Within rev-vdW-DF2, an ordered monolayer of the sulfonic acid C10H5F17O3S (R-SO3H → RSO3* + ½ H2, R = 1H,1H,2H,2H-perfluorodecyl) on uncoated RuAl(110) substrate (remark: not checked against measurements; r2SCAN+rVV10's magnetism here may be an artefact; a small difference, which magnifies errors) is found to have a ΔE_rxn per additional molecule for a coverage change from 2.28 to 2.66 nm⁻² (exothermic if negative) of -2.7 eV and a ΔE_rxn per additional molecule for a coverage change from 2.66 to 3.19 nm⁻² (exothermic if negative) of -2.7 eV.
Within r2SCAN+rVV10, a gain peak (mostly the antisymmetric deformation of CH3 bonded to C; the higher in wavenumber of 2 such) in the infrared difference spectrum (after less before, reacting groups only, field normal to the surface, 20 cm-1 line width) of the step Ru(dmbd)(CO)3 → Ru(dmbd)(CO)2* + CO* (dmbd = 2,3-dimethylbutadiene) on Al(111) (clean) (computational cell 1.1 nm² in area) (remark: not checked against measurements; the product may have lower forms) is found to have an increase in I_IR per cell, reported as one line of the same peak amplitude of 4.3 km/mol.
Within HSE06 ΔSCF on r2SCAN+rVV10 geometries, an O atom (in C9H21O3Ti; bonded to C and Ti, and to Hf of the surface; one of 2 alike) of the adsorbed product of the step Ti(OiPr)4 → Ti(OiPr)3* + OiPr* on bare monoclinic HfO2(-111) (coverage 0.76 per nm²) (remark: not checked against measurements; the product may have lower forms) is found to have an O 1s core-level shift (CLS) vs. O bonded to C and Ti in gas-phase Ti(OiPr)4 of 0.59 eV.
Within DD-r2SCAN, a Hg dopant on a Ge site in rutile germania (P4₂/mnm) (spin state with total moment 1 μB for defect charge +1 and 2 μB for defect charge 0) (remark: such values missed their lab check) is found to have an emission bandwidth at 0 K for electron capture by a center of charge +1 of 0.67 eV.
A C atom (in CH2; bonded to 2 H, and to 3 Ta of the surface) of reacted SiMe3(NMe2) (split into C4H12NSi (on Ta), CH2 (on Ta) and H (on Ta)) on bare θ-TaN(0001), ending in Ta (1.12 nm⁻² coverage) was studied in r2SCAN+rVV10 (remark: the surface is metastable, as it has a lower form; other products may be lower), where its shortest C–H bond length equals 1.09 angstrom, its maximum C–H bond length equals 1.15 angstrom, its shortest C–Ta bond length to the surface equals 2.17 angstrom, its distance from C to the farthest surface Ta atom bonded to it equals 2.35 angstrom and its z − z(top heavy atom of the adsorbate-free surface) equals 1.5 angstrom.
Within r2SCAN, a Ga atom (neighbours O at 1.81, 1.84 and 1.91 Å; H at 1.56 Å; nearest metal In at 3.19 Å; 1.56 Å from the defect) at an O vacancy holding two H (charge 0; as two H on metals; the missing O was bonded to 3 Ga; nearest metals Ga at 2.1 Å, Ga at 2.3 Å, Ga at 2.9 Å, Zn at 3.0 Å and Ga at 3.2 Å) in amorphous oxide with a metal composition of In:Ga:Zn = 1:4:1 (remark: such values missed their lab check; a learned potential made the glass; includes a lasting rearrangement of the glass) is found to have a ⁷¹Ga C_Q of 23.3 MHz and a quadrupolar asymmetry of 0.78.
Within r2SCAN on HSE06 geometries, a Cl dopant on an O site in bixbyite yttria (charge -1, spin 1, about C1 symmetry, nucleus: Cl with 4 Y at 2.54 to 2.75 Å and 2 O at 2.90 Å, part of the defect, 2.66 Å from the atom with the most spin) is found to have a quadrupolar coupling constant C_Q of chlorine-35 of -5.28 MHz and a local spin population from Voronoi analysis of 0.013 electrons.
a C vacancy near the interface of Al2O3 on 4H-SiC(0001) (1.4 Å into the 4H-SiC from interface 1, the Si face, (0001), of 4H-SiC against Al2O3, at a site bonded to 4 Si) was studied in r2SCAN (remark: one site in one model; the defect moves or rebonds away from this site; the same calculation in HSE06 missed its lab check), where its effective U for charge state +1 equals -0.28 eV and its effective U for charge state 0 equals 1.26 eV.
Within HSE06, a Mn dopant on a Ga site adjacent to a Sc dopant on a Ga site in wurtzite gallium nitride (P6₃mc) (charge -1, spin 5/2, about Cs symmetry, nucleus: Ga with 4 N at 1.91 to 1.96 Å, 3.21 Å from the atom with the most spin, mean of 4 alike) (remark: the isotropic part lacks core polarization) is found to have a gallium-69 contact hyperfine constant of 9.78 MHz and a ⁶⁹Ga anisotropic hyperfine parameter b (A∥ = a + 2b) of 0.60 MHz.
Within LAK on r2SCAN geometries, the O atom (of those within 4 Å) whose 1s level changes most at an O vacancy holding one H (charge +1) in In-Ga-O in the amorphous phase (In:Ga at. ratio 1:1) (remark: such values missed their lab check; a learned potential made the glass; some sites aren't minima in HSE06; some sites include a lasting rearrangement of the glass) is found to have a mean absolute nuclear quadrupole coupling constant C_Q of oxygen-17 across the 4 sites bonded to 2 indium and 2 gallium neighbours of 2.51 MHz, a mean absolute nuclear quadrupole coupling constant C_Q of oxygen-17 across the 3 sites bonded to 3 indium and 1 gallium neighbours of 2.45 MHz, a mean magnitude of the nuclear quadrupole coupling constant C_Q of ¹⁷O over the 4 sites bonded to 4 In of 2.10 MHz and a mean absolute nuclear quadrupole coupling constant C_Q of oxygen-17 across the 3 sites bonded to 1 indium and 2 gallium neighbours of 4.15 MHz.
Within r2SCAN+rVV10, non-centrosymmetric orthorhombic Pca21 ZrO₂ with Se on 3.12% of the anion positions (stress-free Zr₃₂O₆₂Se₂ cell, monodomain, 1 = long axis, 3 = polarization direction with fluorite as the nonpolar reference) (remark: not checked against measurements) is found to have a d33 of -3.7 pm/V, a d31 of -0.1 pm/V, a d32 of -6.3 pm/V, a d15 of -2.9 pm/V, a d24 of 11.0 pm/V and a d33,f piezo coefficient of a clamped thin film (c-axis direction) of -6.00 pm/V.
One impact of a neutral 25 eV Ar atom on β-Si₃N₄(0001) (6.0 NH₂/nm², 6.0 NH/nm²) after adding 2.7 HCl/nm² (θ = 0°, aim point 0.1 Å from the topmost Si atom, impact parameters 1.66 Å to H at 4.3 Å above the top and 1.73 Å to N at 3.3 Å above the top, T = 0 K) was studied in r2SCAN molecular dynamics (remark: the total energy wasn't well conserved; one trajectory, not a mean), where its energy of the most energetic Si recoil in the target equals 1.45 eV, its energy of the most energetic N recoil in the target equals 5.32 eV, its energy of the most energetic H recoil in the target equals 1.22 eV and its energy of the most energetic Cl recoil in the target equals 1.76 eV.
Within transition-state theory on HSE06-D3(BJ)//r2SCAN+rVV10, the reaction O-H* + SiH3Cl → O-SiH3* + HCl (first ligand exchange) on hydroxylated α-Al2O3(0001), with 15.3 bridging OH per nm² (1.37 nm² cell) (remark: r2SCAN+rVV10 missed its lab check on barriers) is found to have a log10 of the pseudo-first-order rate constant (s⁻¹) for reaction of a free site with the gas at 1 Torr and 100 °C of -1.2, a log10 of the pseudo-first-order rate constant (s⁻¹) for reaction of a free site with the gas at 1 Torr and 200 °C of -0.7, a log10 of the pseudo-first-order rate constant (s⁻¹) for reaction of a free site with the gas at 1 Torr and 300 °C of -0.3, a log10 of the pseudo-first-order rate constant (s⁻¹) for reaction of a free site with the gas at 1 Torr and 400 °C of -0.1, a common logarithm of the rate coefficient in s⁻¹ for reaction from the adsorbed state at T = 100 °C of 3.1 and a common logarithm of the rate coefficient in s⁻¹ for reaction from the adsorbed state at T = 200 °C of 4.9.
adsorbed I on CH₃-precovered (3.8 nm⁻²) Si-terminated PtSi(011) (cell axes ordered b < a < c) (slab area 1.58 × 10⁻¹⁴ cm² per cell) was studied in RPBE//rev-vdW-DF2 (remark: the same calculation in rev-vdW-DF2 missed its lab check on clean surfaces), where its binding energy to the surface (negative if bound) equals -2.33 eV and its adsorption energy difference from the bare surface (positive if weaker) equals -0.02 eV.
H atom transfer from adsorbed N(CH₃)₂ to the Si-terminated Mo₅Si₃(110) surface, leaving CH₃NCH₂* was studied in harmonic transition-state theory on r2SCAN+rVV10//rev-vdW-DF2 (remark: the same calculation in rev-vdW-DF2 missed its lab check on barriers), where its log10(k_f/s⁻¹) at 200 °C equals -1.1, its log10(k_f/s⁻¹) at 300 °C equals 1.4, its log10(k_f/s⁻¹) at 400 °C equals 3.2 and its 300 °C reverse rate constant per site at unit coverages, log10(k/s⁻¹) equals -1.8.
Within HSE06, (O₂)_i in amorphous In–Ga–Zn–O (In:Ga:Zn = 2:1:3) (mean across sites adjacent to voids) (remark: a learned potential made the glass; not checked against measurements, and a related check on crystals missed) is found to have a defect correlation energy U_eff of 0.12 eV.
Within ωB97X-D3(BJ), the gas-phase abstraction channel Ir(EtCp)(CO)2 + OH → Ir(cyclo[C(CH₂CH₂)CHCHCHCH])(CO)₂ + H₂O is found to have a partial atomic charge (Hirshfeld) on Ir in product 1 of 0.04 e, a newly formed O–H bond distance in product 2 of 0.96 angstrom, a Mayer bond index for the O-H bond formed in the second product of 1.00 and an O Hirshfeld charge (product 2) of -0.33 e.
An O atom (of a hydroxyl; neighbours Ga at 1.93 Å (which has 4 O), Ga at 2.15 Å (6 O); H at 0.966 Å; 0.97 Å from the defect) at interstitial H (charge -1; as a hydroxyl; nearest metals Ga at 2.5 Å, Ga at 2.7 Å, Ga at 3.1 Å, Ga at 3.3 Å and Ga at 3.3 Å) in amorphous Ga-Zn oxide (Ga:Zn = 2:1) was studied in HSE06 on r2SCAN geometries (remark: such values missed their lab check; a learned potential made the glass; metals trap two of the electrons; includes a lasting rearrangement of the glass; the sign means little, as η is near 1), where its ¹⁷O quadrupole coupling constant (C_Q) equals -6.83 MHz and its quadrupolar asymmetry equals 0.90.
N₂O* on Ir(111) at an EtCp precoverage of 1.9 nm⁻² (slab area 1.61 × 10⁻¹⁴ cm² per cell) was studied in RPBE//rev-vdW-DF2 (remark: the same calculation in rev-vdW-DF2 missed its lab check on clean surfaces; the clean surface's cell may differ in width), where its adsorption energy difference from the bare surface (positive if weaker) equals -0.08 eV.
NH₂NH adsorbed on Mo(110) already carrying 2.7 N(CH₃)₂ adsorbates per square nanometre (slab area 1.12 × 10⁻¹⁴ cm² per cell) was studied in RPBE//rev-vdW-DF2 (remark: the same calculation in rev-vdW-DF2 missed its lab check on clean surfaces), where its E_f (vs. NH₃(g), H₂(g)) equals 0.86 eV and its adsorption energy difference from the bare surface (positive if weaker) equals 0.30 eV.
Within PBEsol (partly with r2SCAN force constants) + T-matrix and Boltzmann transport, a W dopant on an In site in wurtzite indium nitride (P6₃mc) (+3 charge state, 1 × 10²⁰ defects per cm³, excluding scattering by free carriers, isotropic average) (remark: the same calculation in r2SCAN missed its lab check on dopants that give free carriers; the defect's scattering is probably a little low; from a small supercell, whose images affect the defect strongly; the host's gap nearly or wholly closes in this functional) is found to have a phonon thermal conductivity k_ph at 300 K for a Casimir length of 20 nm of 8.36 W/mK, a phonon thermal conductivity k_ph at 300 K for a Casimir length of 100 nm of 16.7 W/mK and a phonon thermal conductivity k_ph at 300 K for a Casimir length of 1000 nm of 30.2 W/mK.
Within LAK on r2SCAN geometries, a Ga atom (neighbours O at 1.82, 1.85, 1.88 and 1.88 Å; nearest metal Ga at 2.90 Å; 3.18 Å from the defect) at an O vacancy with one H 2.5 Å away (charge 0; as H on metal; the missing O was bonded to 3 Ga; the metals nearest to the vacant site are Ga at 1.8 Å, Ga at 1.8 Å, Ga at 2.5 Å, Ga at 3.1 Å and Ga at 3.4 Å) in glassy Ga₂O₃ (remark: not checked against measurements; a learned potential made the glass; the isotropic part lacks core polarization; this form is never the stable one in HSE06) is found to have a ⁶⁹Ga isotropic hyperfine coupling constant of 89.0 MHz, a ⁶⁹Ga hyperfine tensor eigenvalue closest to zero of 84.0 MHz, an intermediate-magnitude ⁶⁹Ga A-tensor principal component of 85.0 MHz and a principal ⁶⁹Ga HFCC (largest in magnitude) of 97.0 MHz.
A W dopant on a Hf site adjacent to an O vacancy defect in ordered Hf₀.₅Zr₀.₅O₂ (Pc) (polar orthorhombic phase, Hf and Zr in alternate (001) planes, charge +3, spin 1/2, on the O site with 2 Hf and 2 Zr at a mean 2.19 Å, about C1 symmetry, nucleus: O with 1 W at 1.96 Å, 1 Hf at 2.07 Å and 1 Zr at 2.23 Å, 1.96 Å from the atom with the most spin) was studied in r2SCAN on HSE06 geometries (remark: in a test radical the isotropic part was over 25% off the all-electron value), where its ¹⁷O isotropic hyperfine coupling constant equals -2.40 MHz and its anisotropic ¹⁷O hyperfine coupling constant b (A∥ = a + 2b) equals -4.94 MHz.
Within G0W0@ωB97X-D3(BJ)//ωB97X-D3(BJ), gaseous AsH2Br (name: bromoarsine) is found to have an ionization energy of occupied level 1, counted from the highest, degenerate levels grouped of 10.0 eV, an ionization energy of occupied level 2, counted from the highest, degenerate levels grouped of 10.7 eV, an ionization energy of occupied level 3, counted from the highest, degenerate levels grouped of 11.7 eV, an ionization energy of occupied level 4, counted from the highest, degenerate levels grouped of 13.1 eV and an ionization energy of occupied level 5, counted from the highest, degenerate levels grouped of 13.8 eV.